First-principles data

crystal & space group & system & method & net spin moment [μB per atom] \\
\hline
ZnV2O4 & I41/amd & +2.4% uniaxial strain along [110], other dimensions held & LDA & 0.00 \\